thermal (plasma-free) ALD of Ru on Ru(0001), Ru(Me-amd)2(CO)2 + H2O chemistry, doses: 10 Pa for 2 s then 100 Pa for 10 s, with 5 s purges, Me-amd: N,N'-dimethylacetamidinate by a mean-field microkinetic model on rev-vdW-DF2 (worse than guessing on published processes) (remark: this model missed its lab check; the precursor already loosens a ligand as it lands; the model has no sink for the precursor's carbon, so any that stays limits growth; no growth of Ru, with solid C favoured; that may be false, as this functional puts deposition too far uphill) -> net Ru deposition per ALD cycle at 200 °C 0.14 atoms/nm²